First-principles data

DFT (LDA) predicts that the (110) surface of VRuCoGa [F-43m] (8.2 Å film) has a total magnetic moment per atom of 0.00 Bohr magnetons per atom.
r2SCAN+rVV10 gives the (11-20) surface of CoNiCu6 [P3m1] (6.2 Å film) a total magnetic moment per atom of 0.31 Bohr magnetons per atom.
DFT-PBEsol gives a (100)-oriented Ce1 Cu1 O1 Te1 surface [P4/nmm] (8.1 Å film) a total magnetic moment per atom of 0.25 Bohr magnetons per atom.
DFT-PBEsol gives the (110) surface of Co3Zn [P4/mmm] (5.3 Å film) a total magnetic moment per atom of 1.26 Bohr magnetons per atom.
DFT-r2SCAN predicts that a (100)-oriented Hf1 O8 Ti1 V2 surface [Cmmm] (9.7 Å film) has a total magnetic moment per atom of 0.17 Bohr magnetons per atom.
PBEsol+SOC predicts that Br1 Cl1 Co2 Te2 [Pmm2] has a total magnetic moment per atom of 0.00 Bohr magnetons per atom.
DFT-PBEsol gives Co1 Cu1 O1 Pd2 [P4/mmm] a total magnetic moment per atom of 0.31 Bohr magnetons per atom.
DFT-PBEsol gives a (101)-oriented CuAl2-type diiron boride surface (4.8 Å film) a total magnetic moment per atom of 1.38 Bohr magnetons per atom.
DFT-r2SCAN gives B1 Ge1 Mn6 Si1 [P6̄] a total magnetic moment per atom of 2.03 Bohr magnetons per atom.
DFT (LDA) gives B8 Mn1 W3 [Pm] a total magnetic moment per atom of 0.00 Bohr magnetons per atom.
DFT-r2SCAN gives Ni2 Pu2 Sn1 [P4/mbm] (remark: not the ground state) a total magnetic moment per atom of 2.04 Bohr magnetons per atom.
DFT-PBEsol predicts that a (110)-oriented manganese gallate surface [C2/m] (8.6 Å film) (remark: not the ground state) has a total magnetic moment per atom of 0.71 Bohr magnetons per atom.
DFT-PBEsol gives Ba2RhNi [R3m] a total magnetic moment per atom of 0.12 Bohr magnetons per atom.
r2SCAN+rVV10 predicts that Co4 Ni4 Pt1 [I4/mmm] has a total magnetic moment per atom of 1.20 Bohr magnetons per atom.
DFT (LDA) predicts that I6 K1 Mn1 Sb1 [P312] has a total magnetic moment per atom of 0.56 Bohr magnetons per atom.
DFT-PBEsol gives In1 Mn7 Ti1 [Imm2] (remark: doubtful) a total magnetic moment per atom of 0.40 Bohr magnetons per atom.
DFT-PBEsol predicts that Li1 N2 U1 [I4₁/amd] has a total magnetic moment per atom of 0.25 Bohr magnetons per atom.
DFT-HSE06 predicts that Cu8 Ga2 Gd1 Sc1 [P4̄m2] has a total magnetic moment per atom of 0.58 Bohr magnetons per atom.
DFT-HSE06 gives a (110) film of HfTa2Mn3 (about 9 Å thick) a total magnetic moment per atom of 0.58 Bohr magnetons per atom.
HLE16 predicts that the (001) surface of FeTi2O5 [Cmcm] (10.0 Å film) has a total magnetic moment per atom of 0.50 Bohr magnetons per atom.
PBEsol+U gives Cl1 I1 O2 Pu2 [P4mm] a total magnetic moment per atom of 1.67 Bohr magnetons per atom.
DFT-PBEsol gives a (100)-oriented Mo1 O6 V2 surface [P4₂/mnm] (9.3 Å film) a total magnetic moment per atom of 0.09 Bohr magnetons per atom.
DFT-HSE06 predicts that a (110)-oriented Co1 Cu4 Ni5 surface [P4/mmm] (7.0 Å film) (remark: doubtful: the cells may be in different spin or electronic states, so their differences needn't come from the stated change) has a total magnetic moment per atom of 0.61 Bohr magnetons per atom.
DFT-PBEsol gives a (101̄0)-oriented hexagonal Fe₃Ge surface (4.4 Å film) a total magnetic moment per atom of 1.64 Bohr magnetons per atom.
DFT-PBEsol gives Ni1 Pd2 [P1̄] a total magnetic moment per atom of 0.48 Bohr magnetons per atom.
DFT-r2SCAN gives a (001)-oriented copper(II) tungstate surface [P2₁/c] (5.3 Å film) (remark: not the ground state) a total magnetic moment per atom of 0.17 Bohr magnetons per atom.
DFT-r2SCAN gives ZrMn6AlSn5 [P-6m2] a total magnetic moment per atom of 1.55 Bohr magnetons per atom.
DFT-PBEsol predicts that the (100) surface of FePd3 [I4/mmm] (7.7 Å film) has a total magnetic moment per atom of 1.05 Bohr magnetons per atom.
DFT-PBEsol predicts that a (010)-oriented Co1 Fe1 Pt2 surface [Cm] (8.0 Å film) has a total magnetic moment per atom of 1.43 Bohr magnetons per atom.
DFT-r2SCAN gives a (101̄0)-oriented Cu3 Si1 Ti2 surface [P6₃/mmc] (12.6 Å film) a total magnetic moment per atom of 0.46 Bohr magnetons per atom.
MS0 gives the (010) surface of CeCrS3 [Pnma] (3.7 Å film) a total magnetic moment per atom of 0.60 Bohr magnetons per atom.
DFT-PBEsol predicts that a (110)-oriented Cr1 Te4 Ti2 surface [C2/m] (7.2 Å film) has a total magnetic moment per atom of 0.51 Bohr magnetons per atom.